Computed values

compound  case  theory  remark  ZPE(gas) − ZPE(crystal) [kJ mol⁻¹]
sublimation Ga2(mmp)2(Me)4(s) → Ga2(mmp)2(Me)4(g)  molecular crystal, space group P21/c, Z = 2 in the primitive cell, hypothetical structure based on the In analogue  rev-vdW-DF2  this method missed its lab check on differences between like compounds  -4.2
sublimation 1/2 Al2(NHtBu)2Cl4(s) → AlC4Cl2H10N(g)  molecular crystal, space group P21/c, Z = 2 in the primitive cell, hypothetical structure based on the Ga analogue  rev-vdW-DF2  this method missed its lab check on differences between like compounds  -5.5
sublimation 1/2 In2(C6H12NO)2(Me)4(s) → InC8H18NO(g) (C6H12NO has SMILES CC([O-])=NC(C)(C)C)  molecular crystal, space group P-1, hypothetical packing copied from the Al analogue  rev-vdW-DF2  this method missed its lab check on differences between like compounds  -3.4
sublimation In2(C2H7N2)2(Me)4(s) → In2(C2H7N2)2(Me)4(g) (C2H7N2 has SMILES CN(C)[NH-])  molecular crystal, P$\bar{1}$, Z = 1 per primitive cell, hypothetical packing taken from the Ga analogue  rev-vdW-DF2  this method missed its lab check on differences between like compounds; the real compound may be bridged, and far less volatile  -5.5
solid Al(C9H11F6N2O)(Me)2 (C9H11F6N2O has SMILES CN(C)CCN=C(C=C([O-])C(F)(F)F)C(F)(F)F)  molecular crystal, P21/c, Z = 4 per primitive cell, hypothetical packing taken from the In analogue, ordered model of a disordered structure  rev-vdW-DF2  this method missed its lab check on differences between like compounds  -4.6
solid Cr(C8H10)(CO)3 (C8H10 has SMILES Cc1cccc(C)c1)  molecular crystal, space group P21/m, 2 formula units per primitive cell  rev-vdW-DF2  this method missed its lab check on differences between like compounds  -3.8
solid C8H20Sb2 (SMILES C[CH2][Sb]([CH2]C)[Sb]([CH2]C)[CH2]C)  crystal of discrete molecules packed in P$\bar{1}$, 2 f.u. in the primitive cell  rev-vdW-DF2  this method missed its lab check on differences between like compounds; the crystal's bond lengths may be wrong, to judge by measurements  -2.4
solid Y(iPr-guan)3  molecular crystal, space group P-1, 2 formula units per primitive cell  rev-vdW-DF2  this method missed its lab check on differences between like compounds  -4.3
solid In(C5H10NOS)(Et)2 (C5H10NOS has SMILES CCN(CC)C(=O)[S-])  molecules joined by long bonds, space group P21/c, 4 formula units per primitive cell  rev-vdW-DF2  this method missed its lab check on differences between like compounds  -4.7
solid Ga(C3H9OP)Cl3 (C3H9OP has SMILES CP(C)(C)=O)  molecular crystal, space group Cc, 2 formula units per primitive cell  rev-vdW-DF2  this method missed its lab check on differences between like compounds  -1.7
sublimation of ZnCl$_{2}$  framework structure, space group I-42d, 2 formula units per primitive cell  rev-vdW-DF2  this method missed its lab check on differences between like compounds  -2.4
sublimation of Nb$_{2}$I$_{10}$  P$\bar{1}$ phase, molecular solid, 1 formula unit in each primitive cell  rev-vdW-DF2  this method missed its lab check on differences between like compounds  -1.4
sublimation 1/4 Zn4(OCH2tBu)4(Et)4(s) → ZnC7H16O(g)  crystal of discrete molecules packed in P42/n, 2 f.u. in the primitive cell  rev-vdW-DF2  this method missed its lab check on differences between like compounds  -3.2
sublimation Zn2(C8H18NO)2(Et)2(s) → Zn2(C8H18NO)2(Et)2(g) (C8H18NO has SMILES CC(CC(C)(C)[O-])N(C)C)  P$\bar{1}$ phase, molecular solid, 1 formula unit in each primitive cell  rev-vdW-DF2  this method missed its lab check on differences between like compounds  -3.0
the sublimation Ti2(C6H15NSi)2(NMe2)4(s) → Ti2(C6H15NSi)2(NMe2)4(g) (C6H15NSi has SMILES CC(C)(C)[Si](C)(C)[N-2])  molecular crystal, space group P21/c, 2 formula units per primitive cell  rev-vdW-DF2  this method missed its lab check on differences between like compounds  -2.9
sublimation La2(C4H14NSi2)6(s) → La2(C4H14NSi2)6(g) (C4H14NSi2 has SMILES C[SiH](C)[N-][SiH](C)C)  crystal of discrete molecules packed in P$\bar{1}$, 2 f.u. in the primitive cell  rev-vdW-DF2  this method missed its lab check on differences between like compounds  -3.2
sublimation 1/2 In2(OtBu)6(s) → InC12H27O3(g)  molecular crystal, space group P-1, 1 formula unit per primitive cell, an ordered model of a disordered crystal  rev-vdW-DF2  this method missed its lab check on differences between like compounds  -4.0
solid Ni(C14H23)2 (C14H23 has SMILES CC(C)c1cc(C(C)C)c(C(C)C)[cH-]1)  P$\bar{1}$ phase, molecular solid, 1 formula unit in each primitive cell  rev-vdW-DF2  this method missed its lab check on differences between like compounds  -3.0
sublimation of Cu(OAc)  chain structure, P21/m, Z = 4 (primitive cell)  rev-vdW-DF2  this method missed its lab check on differences between like compounds; a free molecule has an imaginary mode  -7.3
solid Zn(Et)2  crystal of discrete molecules packed in I41md, 2 f.u. in the primitive cell  rev-vdW-DF2  this method missed its lab check on differences between like compounds  -3.3
solid Zr(C5H4Me)2Cl2  molecular crystal, space group Pnma, 4 formula units per primitive cell, hypothetical packing copied from the Hf analogue  rev-vdW-DF2  this method missed its lab check on differences between like compounds  -3.5
solid Si3O2Cl8 (SMILES Cl[Si](Cl)(Cl)O[Si](Cl)(Cl)O[Si](Cl)(Cl)Cl)  orthorhombic molecular crystal, Pnma (No. 62), Z = 4  rev-vdW-DF2  this method missed its lab check on differences between like compounds  -1.9